{"formula": "hexagonal Tl3Ru2Ti3", "sg": "P-62m", "xc": "optPBE-vdW", "volume [Å³ per atom]": 18.6}
{"formula": "hexagonal HoSH", "sg": "P-6m2", "xc": "PBEsol+SOC", "net magnetic moment [μB per atom]": 1.28}